r2SCAN+rVV10 predicts that La6Al2O [#225] has a volume of 28.2 Å³ per atom.

rVV10 gives Ba5Sr3Au4 [#8] (remark: doubtful: it includes the strain energy of another functional's geometry) an energy of mixing from Ba2Au and Sr2Au in the P-3m1 structure of 2.711 meV/atom.